First-principles data

r2SCAN ΔSCF on r2SCAN+rVV10 geometries run on bare α-Al2O3(0001), surface Al atom (bonded to 3 O, and to C of the adsorbate; 0.4 Å above the adsorbate-free surface's top heavy atom) beside intact adsorbed ZrCp(NMe2)3, coverage 0.73 per nm² (remark: its lab check passed, but had no case like this; partly dissociated, with a bond stretched by over 18%; at best metastable, as a reacted form is lower) finished: ΔEB(Al 2p3/2) relative to the substrate line = -0.43 eV, Al 2p3/2 CLS in the initial-state approximation, relative to the substrate peak = -0.37 eV, final-state component of the Al 2p3/2 CLS (referenced to the substrate line) = -0.06 eV
RPBE ΔSCF on r2SCAN+rVV10 geometries run on bare RuAl(110), surface Al atom (bonded to 6 Ru and 4 Al, and to Al of the adsorbate; 0.1 Å below the adsorbate-free surface's top heavy atom) beside intact adsorbed AlMe2Cl, coverage 1.00 per nm² (remark: its lab check passed, but had no case like this; at best metastable, as a reacted form is lower) finished: ΔEB(Al 2p3/2) relative to the substrate line = 0.13 eV